interstitial O near the interface of SiO2 on Si0.5Ge0.5(001) strained to Si (7.0 Å into the Si0.5Ge0.5 from interface 2, bonded to 2 Si at charge 0) was studied in TASK (remark: one site in one model; shallow levels aren't counted), where its stable charge across the gap of Si0.5Ge0.5 equals 0.00 e.